Computed values

According to HSE06, a Ge DB (back bonds: 2 Ge, 1 O) + Cl near the SiO2/Ge(001) interface (located in Ge, interface 1 at a distance of 0.6 Å) (remark: one site in one model; the site was built around H, so may be tight; a lower structure may be missing; not checked against measurements) has a passivation energy E_pass vs. molecular Cl2 (EF = Ev + Eg/2 of Ge, exothermic if negative) of -1.09 eV and a reaction energy ΔE of defect + HCl → passivated defect + 1/2 H2 (Fermi level at Ge midgap, negative when exothermic) of -0.11 eV.

At the r2SCAN+rVV10 level, m-phase Hf0.5Zr0.5O2 (P21/c) with a titanium content of 6.25% of all cations (in-plane cell vectors of the polar phase's (111) plane scaled by -2% biaxial strain, own orientation of lowest energy, one special quasi-random Hf15Zr15Ti2O64 cell) (remark: the monoclinic phase is strongly distorted) shows a mass per unit volume of 7.832 g cm⁻³ and an effective frequency of the polar lattice vibrations of 316 cm-1.

According to r2SCAN + Landauer transport, the CsCl-type RhAl(110)/14.3 O atoms per nm²/CsCl-type RhAl(110) junction (bottom-to-top order, close-packed directions parallel) (remark: this method missed its lab check on sharp joins of pure metals; an idealized interface) has a RA of 7.94 fΩ m², an average electron reflection coefficient of 76.7 % and a Landauer conductance per unit area of 0.09653 ×10¹⁵ S/m².

At the ωB97X-D3(BJ) level, gaseous Ga(OH2)⁺ (singlet, cation of: aquagallium) shows a Ga-O internuclear distance of 2.236 Å.

According to r2SCAN+rVV10, RuCp2 adsorbed on Si0.5Ge0.5(100)-(2×1), with one Cl on each dimer atom (adsorbed without dissociation, 0.82/nm²) (remark: not checked against measurements; the gap nearly closes, so it's sensitive to the cell and method; one random arrangement of the alloy) has an Ead (negative values indicate attraction to the surface) of -0.57 eV.

According to r2SCAN+rVV10//rev-vdW-DF2, CH3NH2(a) → CH2NH2(a) + H(a) on the Si-terminated (112) face of the tetragonal polymorph of WSi2 (remark: the same calculation in rev-vdW-DF2 missed its lab check) has a reaction barrier measured from the adsorbed reactant of 1.84 eV and an energy of the activated complex relative to the reactant in the gas phase of 0.39 eV.

According to r2SCAN+rVV10, the reaction Ge2H6(g) → GeH3* + GeH3* (dissociative adsorption) at the two atoms of one dimer (bare Si and bare Si) on H-covered silicon (001) surface with 2×1 periodicity, apart from the reaction site, containing one subsurface C atom just under the reaction site (2.36 nm² supercell) (remark: this method missed its lab check on barriers; a lower path may exist) has a ΔE‡ (from the adsorbed state) of 0.82 eV, an ETS relative to separated reactants of 0.28 eV, an activation energy of the reverse reaction of 2.96 eV and an overall barrier height, largest energy difference between any state and a later, higher one of 0.82 eV.

According to PBE0-D3(BJ)//ωB97X-D3(BJ), the F-loss channel forming CF3CFCFO⁻ in DEA to gaseous C2F5COF (parent molecule: pentafluoropropionyl fluoride) (remark: not checked against measurements) has a thermochemical threshold at 0 K of 1.47 eV.